{"compound": "a-In–Ga–Zn–O with cation ratio In:Ga:Zn = 2:1:1", "system": "In atom (bonded to 5 O; 2.85 Å from the defect) at interstitial H (charge -1; as a hydroxyl; nearest metals Zn at 2.4 Å, Zn at 2.5 Å, In at 2.6 Å, In at 2.8 Å and In at 3.0 Å)", "method": "DFT (r2SCAN)", "remark": "such values missed their lab check, which had only other elements; a learned potential made the glass; metals trap two of the electrons, and in HSE06 such forms are almost never as stable as charge +1", "quadrupole coupling C_Q of ¹¹⁵In [MHz]": 117, "field-gradient asymmetry η": 0.46}
{"compound": "low-density a-InGaZnO4 (ρ = 4.75 g/cm³)", "system": "In atom (with a share of the trapped electrons; neighbours O at 2.06, 2.13 and 2.22 Å; nearest metal Zn at 2.92 Å; 5.11 Å from the defect) at interstitial H (charge -1; as a hydroxyl; nearest metals Zn at 2.3 Å, In at 2.6 Å, In at 2.7 Å, In at 2.8 Å and Ga at 2.9 Å)", "method": "DFT (r2SCAN)", "remark": "such values missed their lab check, which had only other elements; a learned potential made the glass; metals trap two of the electrons, and in HSE06 such forms are almost never as stable as charge +1; includes a lasting rearrangement of the glass", "quadrupole coupling C_Q of ¹¹⁵In [MHz]": 245, "field-gradient asymmetry η": 0.71}
{"compound": "wurtzite Ga0.75Sc0.25N with Al on 25% of the cation sites", "system": "stress-free, one quasi-random Ga24Sc12Al12N48 cell, single domain", "method": "DFT (LDA)", "remark": "not checked against measurements", "elastic constant C11 [GPa]": 311, "elastic constant C12 [GPa]": 150, "elastic constant C13 [GPa]": 128, "elastic constant C33 [GPa]": 259, "elastic constant C44 [GPa]": 85}
{"compound": "NiCp2 adsorbed on amorphous HfO2 with 6.7 OH per nm²", "system": "coverage 0.84 per nm², intact", "method": "RPBE-D3//r2SCAN+rVV10", "remark": "not checked against measurements; one small patch, and a learned potential made the glass", "adsorption energy (negative if bound) [eV]": -1.08}
{"compound": "molybdenum", "space_group": "Im-3m", "system": "stretched along [221], otherwise unconstrained", "method": "DFT (r2SCAN)", "remark": "past the first instability in r2SCAN", "shortest Mo-Mo distance (among the unstrained crystal's neighbours, at the highest stress) [Å]": 2.64, "longest Mo-Mo distance (among the unstrained crystal's neighbours, at the highest stress) [Å]": 3.41}
{"compound": "gas-phase DEA reaction TiH3Cl + e⁻ → TiH3 + Cl⁻", "method": "r2SCAN-D4//ωB97X-D3(BJ)", "remark": "not checked against measurements", "thermochemical threshold energy at 0 K [eV]": 1.12}
{"compound": "amorphous SiO2 with a surface OH concentration of 4.1 per nm²", "system": "reaction O-H* + O-HfCl3* → (O)2HfCl2* + HCl (later ligand exchange; following O-H* + HfCl4 → O-HfCl3* + HCl; the grafted Hf is bonded to one O and one OH of the surface), in-plane supercell area 1.45 nm²", "method": "transition-state theory on HSE06-D3(BJ)//r2SCAN+rVV10", "remark": "r2SCAN+rVV10 missed its lab check on barriers; a higher saddle may lie on the way; one patch of a glass that a learned potential made; the products lie above the transition state", "log10 of the rate constant of crossing the barrier in s⁻¹ (100 °C)": 7.9, "log10 of the rate constant of crossing the barrier in s⁻¹ (200 °C)": 9.2, "log10 of the rate constant of crossing the barrier in s⁻¹ (300 °C)": 10.0, "log10 of the rate constant of crossing the barrier in s⁻¹ (400 °C)": 10.6}
{"compound": "MoO2Cl surface species on tetragonal MoSi2(110) with Mo and Si in the outermost layer", "method": "RPBE//rev-vdW-DF2", "remark": "the same calculation in rev-vdW-DF2 missed its lab check", "adsorption energy (negative if bound) [eV]": -2.99, "formation energy (against Mo(s), HCl(g), H2O(g) and H2(g)) [eV]": -1.69}
{"compound": "H2 on O-precovered Rh(111) (9.9 O/nm²)", "system": "slab cell with a surface area of 1.01 nm²", "method": "rev-vdW-DF2", "remark": "the search may have missed a lower arrangement of the layer", "net Bader charge on the adsorbate [e]": 0.00, "work function change on adsorption [eV]": -0.01, "highest harmonic wavenumber of the adsorbate [cm-1]": 4273}
{"compound": "phosphosilicate glass (PSG) with P:Si = 1:8 (Si32P4O74 model)", "system": "reaction P=O + H2O → P(OH)-OH of one molecule with one P=O bond, at one 1.45 Å bond picked for a low transition state, with the attacked P bonded to 4 O, and the double bond's O to 1 P, with the molecule beside it, before it reacts", "method": "r2SCAN+rVV10", "remark": "the glass is a bond-switching model", "distance from the attacked P to the double bond's O [Å]": 1.46, "distance from the attacked P to the molecule's O [Å]": 3.24, "distance from the molecule's O to the transferred H [Å]": 0.98, "distance from the double bond's O to the transferred H [Å]": 1.75}
{"compound": "zinc blende Al0.75Sc0.25N with Ca on 4.17% of the cation sites and Zr on 4.17% of the cation sites", "system": "stress-free, one quasi-random Al32Sc12Zr2Ca2N48 cell", "method": "HSE06 on r2SCAN+rVV10 geometries", "remark": "not checked against measurements", "highest filled level relative to the wurtzite phase's (aligned at the anions) [eV]": 0.12, "lowest empty level relative to the wurtzite phase's (aligned at the anions) [eV]": -0.42}
{"compound": "Si30B8O72 model of borosilicate glass with four B for every 15 Si", "system": "reaction Si-O + HF → Si-F + H-O of one molecule with one Si-O bond, for one 1.61 Å bond taken as typical, leaving O linking 2 Si at 148°, attacked Si 4-fold coordinated by O, before uptake of the gas molecule", "method": "r2SCAN+rVV10", "remark": "the glass is a bond-switching model", "Bader charge of the attacked Si [e]": 3.28, "Bader charge of the leaving O [e]": -1.64}